First-principles data

isolated Re atom on free-standing monolayer 1H-MoS2 with one Nb-for-Mo substitution
functional: HSE06+rVV10 on r2SCAN+rVV10 geometries
remark: not checked against measurements; a trap on the path costs more to leave; assumes that the spin changes freely
barrier to pass through the sheet from where it lands: 1.57 eV

amorphous In-Ga-Zn oxide (In:Ga:Zn = 10:1:1), O atom (bonded to 3 In; 1.79 Å from the defect) at interstitial H (charge +1; as a hydroxyl; nearest metals In at 2.4 Å, In at 2.6 Å, In at 2.7 Å, In at 2.8 Å and In at 3.1 Å)
functional: LAK on r2SCAN geometries
remark: such values missed their lab check; a learned potential made the glass
quadrupole coupling C_Q of ¹⁷O: 3.53 MHz

Ge(100)-(2×1), with one H on each dimer atom, etch step I(g) → I (on its neighbour Ge), with the surface's Ge-Ge (the named bond) parted, and Ge-H formed (the first reaction of I• near the Ge-Ge dimer bond of (*Ge)2(*GeH)GeI), 1.28 nm² cell
functional: r2SCAN+rVV10
remark: this method missed its lab check on barriers; a barrierless path may exist; another bond may react more easily; semilocal DFT tends to lower or remove radicals' barriers; without the halogen atom's spin-orbit coupling
transition-state energy (relative to the separated reactants): -0.73 eV

yttrium and chlorine co-doped monoclinic ZrO2 (P21/c) with cation-site and anion-site dopant fractions of 3.12% and 1.56% respectively, stress-free, Zr31YO63Cl SQS supercell, one configuration
functional: r2SCAN+rVV10
remark: not checked against measurements
Hill bulk modulus: 168 GPa
Hill shear modulus: 94 GPa